Computed values

crystal, case, method, remark, Mo-O bond length in the transition state (breaking bond) [Å], "abs(ν_imag) at the TS, rigid slab [1/cm]", net Bader charge of the adsorbate at the transition state [e], ZPE(TS) − ZPE(reactant state) [eV]
the reaction MoO2Cl2* → MoOCl2* + O* on Mo(321) precovered with 10.8 H per nm², 1.11 nm² cell, rev-vdW-DF2, "the layer rearranges into a higher form than its reference, and a lower one may exist", 2.44, 128, -2.31, -0.03